DFT results

| formula | space group | theory | magnetization M [μB/atom] |
|---|---|---|---|
| orthorhombic MoCe₂N₃ | Immm | r2SCAN+rVV10 | 0.00 |